| compound | symmetry | case | theory | remark | result | experiment |
|---|---|---|---|---|---|---|
| monoclinic Co2AgCu4 | #12 | (100) face, 15.8 Å film | vdW-DF-C09 | - | electronic density of states near the Fermi level (within about 0.2 eV) 0.786 states/eV per atom; spin polarization around the Fermi energy -62.14 %; maximum local spin moment 1.708 μ_B | - |
| rhombohedral MoB2 | - | (11-20) face, 7.5 Å film | GGA-PBEsol | - | electronic density of states near the Fermi level (within about 0.2 eV) 0.450 states/eV per atom | - |
| 1T-PtSe2 | #164 | - | r²SCAN | - | electronic density of states near the Fermi level (within about 0.2 eV) 0.160 states/eV per atom; average vF 3.407 10⁵ m/s | - |
| monoclinic Ni2GeSi | #4 | (100) face, 9.3 Å film | PW91 | - | electronic density of states near the Fermi level (within about 0.2 eV) 0.418 states/eV per atom | - |
| tetragonal CaCo2As2 | #139 | (101) face, 11.2 Å film | GGA-PBE | - | electronic density of states near the Fermi level (within about 0.2 eV) 0.714 states/eV per atom; spin polarization around the Fermi energy 16.08 %; maximum local spin moment 0.362 μ_B | - |
| orthorhombic ZrMoIr2Si2 | #26 | (010) face, 14.5 Å film | r²SCAN+rVV10 | - | electronic density of states near the Fermi level (within about 0.2 eV) 0.605 states/eV per atom | - |
| trigonal Ga2CO | #156 | (11-20) face, 8.3 Å film | PBE+D3(BJ) | doubtful | electronic density of states near the Fermi level (within about 0.2 eV) 0.116 states/eV per atom | - |
| rhombohedral CoAl3 | #166 | (11-20) face, 7.0 Å film | GGA-PBEsol | - | electronic density of states near the Fermi level (within about 0.2 eV) 0.701 states/eV per atom; spin polarization around the Fermi energy -35.41 %; maximum local spin moment 1.177 μ_B | - |
| monoclinic CoGe | C2/m | (100) surface, 11.3 Å film | GGA-PBEsol | - | electronic density of states near the Fermi level (within about 0.2 eV) 0.688 states/eV per atom | - |
| bcc Fe | Im-3m | - | GGA-PBE | - | electronic density of states near the Fermi level (within about 0.2 eV) 0.896 states/eV per atom; average vF 4.159 10⁵ m/s; spin polarization around the Fermi energy 48.76 %; maximum local spin moment 2.155 μ_B | ordered moment = 2.18 μB (for Fe, spin moment, 3d plus 4s, neutron diffraction) |
| trigonal HfSTe | #156 | atomically thin sheet, 2 layers | r²SCAN+rVV10+SOC | - | electronic density of states near the Fermi level (within about 0.2 eV) 0.154 states/eV per atom | - |
| orthorhombic Mn2Fe3 | #71 | (001) face, 18.8 Å film | GGA-PBE | doubtful | electronic density of states near the Fermi level (within about 0.2 eV) 1.320 states/eV per atom; spin polarization around the Fermi energy -17.16 %; maximum local spin moment 2.312 μ_B | - |